[r2SCAN] monoclinic HfO2 [P21/c], interstitial C, charge +2, C1 symmetry, atom: the defect's C, with 2 O and 2 Hf as neighbours: Einstein wavenumber ν̃_E in the stiffest direction with the remaining atoms held fixed = 1068 cm-1, Einstein wavenumber along the intermediate principal axis (all other atoms fixed) = 973 cm-1, Einstein wavenumber along the softest principal axis (all other atoms fixed) = 568 cm-1
[transition-state theory on r²SCAN+rVV10] 2×1-reconstructed Si(100) with both atoms of each dimer terminated by one H apiece, reaction Ru(dmbd)(CO)3 → Ru(dmbd)(CO)2* + CO (Ru(dmbd)(CO)3 = tricarbonyl(2,3-dimethylbutadiene)ruthenium), 1.18 nm² cell, gas at 10 Pa (remark: this method missed its lab check on sticking probabilities; with estimated vibrations): activation energy of the reaction from the adsorbed state, from the local Arrhenius slope at 250 °C = 1.68 eV, log10 of the pre-exponential factor for the reaction from the adsorbed state in s⁻¹ at 250 °C = 13.9, log10 of the forward rate constant from the adsorbed state (s⁻¹) at 250 °C = -2.2, common logarithm of the rate coefficient for the reverse process (per second) at 250 °C = 4.4, log10 of the reactive uptake coefficient at 250 °C = -15.8
[scalar-relativistic r²SCAN] two-atom system of uncharged Li and Ta in free space, lowest electronic state found, relative to the separate atoms (remark: not checked against measurements; lacks spin-orbit coupling, which matters here): energy relative to the separated atoms at R = 0.7 Å = 121.6 eV, energy relative to the separated atoms at R = 0.8 Å = 75.47 eV, energy relative to the separated atoms at R = 0.9 Å = 47.47 eV, energy relative to the separated atoms at R = 1 Å = 30.03 eV, energy relative to the separated atoms at R = 1.1 Å = 19.16 eV, energy relative to the separated atoms at R = 1.2 Å = 12.44 eV
[r²SCAN-D4//ωB97X-D3(BJ)] gaseous ZrI4, name: zirconium tetraiodide (remark: not checked against measurements; probably a little low, as the bonds to iodine come out too short): EA_v = 1.55 eV, vertical detachment energy (VDE) of the anion = 2.01 eV
[r2SCAN] α-quartz SiO2, interstitial Ge atom (Ge_i), in the lowest form on its migration path (remark: not checked against measurements): P_min (q = +2, EF at VBM), lowest principal value of the elastic dipole tensor Pij (P > 0 for expansion) = 0.2 eV, elastic dipole P_mid (intermediate eigenvalue, positive for outward expansion of the crystal), charge +2, EF = VBM = 2.6 eV, maximum eigenvalue of the elastic dipole tensor Pij for q = +2 and EF = E_VBM (positive = expansive) = 7.5 eV
[r²SCAN ΔSCF on r²SCAN+rVV10 geometries] clean TiN(100), C atom (bonded to H, C and N; 4.3 Å above the adsorbate-free surface's top heavy atom) of intact adsorbed imidazole, coverage 0.86 per nm² (remark: its lab check passed, but had no case like this; the hole is probably overscreened in this small cell; a charge-transfer final state, so the main line may lie higher): carbon 1s electron binding energy below the Fermi level after calibration against a single experimental peak = 286.54 eV
[r²SCAN+rVV10 with PBEsol's Born charges and ε∞] anatase (TiO2)_8 containing 1 substitutional Si at Ti positions, (001) film at 0% biaxial strain, space group P-42m, the ideal anatase cell's axes a ≤ b, single domain at 0 K and fixed strain (remark: this method missed its lab check): cross-plane relative permittivity εr from the D–E chord between ±1 MV/cm = 23.9, P_ind normal to the film (E = 1 MV/cm) = 2.03 μC cm⁻², out-of-plane energy storage density at 1 MV/cm = 1.01 J/cm³
[harmonic transition-state theory on rev-vdW-DF2] the reaction MoCp(CO)2(NO)* → Mo(CO)2(NO)* + (Cp)* on Mo(110) precovered with 1.1 (Cp) per nm², 1.75 nm² cell (remark: this method missed its lab check on clean surfaces' barriers; DFT didn't follow the whole path; may be too fast, as any rise to the separated fragments isn't counted): decadic logarithm of the reactive sticking coefficient at 300 °C in the absence of blocking by the layer = 0.0
[DD-r²SCAN] 4H-SiC [P6_3mc, hexagonal], complex of a substitutional O impurity at the C site and a Si-site vacancy (OC–VSi), in its lowest form at each charge (remark: not checked against measurements): trap level Et − Ev (+1/0) = 1.22 eV, pressure coefficient of the (+1/0) transition level relative to the valence band maximum = -8 meV/GPa, rate of change with pressure of EC − ET for the (+1/0) level = 11 meV/GPa
[ωB97M-V/SMD//B3LYP-D4] the aqueous cleavage of the Ga-O bond of Ga(OH)2(H2O)-OZn(OH)(H2O)2 (a cluster model of an oxide of In, Ga, Zn or Sn, such as IGZO or ITO) by F⁻, 3 further explicit waters, etchant at 1 mol/L, a path on which the metal first binds the new group (remark: this method missed its lab check; includes the metal's uptake of water; the metal may hold too few waters; forms with a further bridge, which can be much lower, were left out): G_rel of the reactant complex (RC) at 25 °C, with the infinitely separated reactants set to zero = 3.4 kJ mol⁻¹, first transition-state free energy referenced to the reactants at infinite separation (gallium–fluorine bond formation, 25 °C) = 26.3 kJ mol⁻¹, Gibbs free energy of the intermediate (bond intact, new non-water ligand on the metal) relative to the separated reactants at 25 °C = 4.1 kJ mol⁻¹, Gibbs free energy of TS2 (Ga–O bond cleavage) relative to the separated reactants at 25 °C = 27.8 kJ mol⁻¹, ΔGPC relative to isolated reactants (T = 25 °C) = 21.5 kJ mol⁻¹
[r²SCAN+rVV10] antiparallel bilayer of HfS2 on GaS with its upper layer shifted 5/12 of the cell's long diagonal from AbbA AcB stacking, sites lettered from the bottom, anions in capitals, strained to a common lattice, AbbA BaC is at 1/3 (remark: not checked against measurements): stacking energy relative to AbbA BaC = 5.31 meV per unit cell, interlayer distance between facing atomic planes = 3.209 Å, ΔV (top vacuum − bottom vacuum) = -21.0 mV
[LAK on r²SCAN geometries] amorphous In-Ga-Zn-O (In:Ga:Zn = 2:1:1), O atom (bonded to 3 In; 3.82 Å from the defect) at interstitial H (charge -1; as H on metal; nearest metals Ga at 1.6 Å, Zn at 2.4 Å, In at 2.7 Å, In at 3.3 Å and In at 3.3 Å) (remark: such values missed their lab check; a learned potential made the glass; usually not the lowest form at this charge): ¹⁷O quadrupole coupling C_Q (eQV_zz/h) = 4.09 MHz